Simulation summary

Crystal & Symmetry & System & Theory & Remark & Result \\
\hline
Al2 Mo1 Ni1 & No. 225 & +3% biaxial strain in (001), no Poisson relaxation & DFT (PBEsol) & - & density of states within about 0.2 eV of the Fermi level 0.931 states/eV per atom; mean Fermi velocity 3.536 10⁵ m/s; Drude plasma energy (mean over directions) 5.278 eV; Drude plasma energy (in the basal plane) 5.329 eV; Drude plasma energy (along c) 5.175 eV; resistivity times mean free path, ρλ (mean over directions) 7.310 10⁻¹⁶ Ω m² \\
Hf2GeN & P63/mmc & - & DFT (LDA) & - & formation energy -1.41 eV per atom \\
Cs1 O6 Ta1 Te1 & No. 149 & - & r²SCAN+rVV10 & - & calculated smallest direct gap 2.773 eV \\
Cd2 O8 Zr3 & No. 12 & - & mBEEF & doubtful & hole mass (harmonic mean over directions) 1.931 m_e \\
Bi2 O7 Sr2 & No. 74 & -0.8% [001] uniaxial strain & hybrid DFT (HSE06) & - & calculated smallest direct gap 1.958 eV; energy relative to the unstrained cell 0.513 meV/atom; uniaxial stress, positive in tension -1.362 GPa \\
Pd1 Sb1 Ti6 & No. 200 & - & rSCAN & - & formation energy -0.40 eV per atom \\
Cr2Co & Fd-3m & - & DFT (PBEsol) & without LO-TO splitting & highest zone-center phonon 346 cm⁻¹ \\
C1 Hf4 In2 O1 & No. 164 & - & DFT (PBEsol) & - & formation energy -1.02 eV per atom \\
Al2 Cu1 Ru1 & No. 225 & - & WC & - & volume 13.0 Å³ per atom \\
nickel perrhenate & No. 164 & +1% (0001) biaxial strain & evGW@r²SCAN & - & calculated band gap 6.11 eV \\
Ba3SrTa2O9 & P-3m1 & - & DFT (PBEsol) & - & lowest optical phonon at the zone centre (negative if imaginary) -109.9 cm⁻¹; mean electronic relative permittivity 4.445; long-wavelength refractive index (mean over directions) 2.108; birefringence (extraordinary less ordinary index) -0.076 \\
IrSbP & P21/c & - & DFT (r2SCAN) & - & volume 18.7 Å³ per atom \\